DFT results

| Compound | Symmetry | Functional | Remark | Result |
|---|---|---|---|---|
| Pd6CuAu2Zn3 | No. 65 | HSE06 | - | formation energy -0.5 eV per atom |
| Nb3ReS8 | R3m | rVV10 | - | elastic constant C33 57.97 GPa; elastic constant C44 12.80 GPa; Poisson's ratio (Hill average) 0.247 |
| Cs2MgSiS4 | No. 121 | PBEsol | - | volume 27 Å³ per atom |
| CuCo3Pt2 | P2/m | PET-OMat-S (machine-learned potential) | - | lowest optical phonon at the zone centre (negative if imaginary) 68.34 cm⁻¹ |
| NaPbSb | No. 129 | r²SCAN | - | formation energy -0.2 eV per atom |
| Sc4Cu4O4SSe3 | No. 99 | PBEsol | doubtful | hole mass (harmonic mean over directions) 0.551 m_e |
| CrAu3 | No. 221 | PET-OMat-S (machine-learned potential) | not the ground state | volume 17 Å³ per atom |
| BaZnSbH | No. 156 | MACE-MPA-0+D3(BJ) (machine-learned potential) | - | lowest optical phonon at the zone centre (negative if imaginary) 99.66 cm⁻¹ |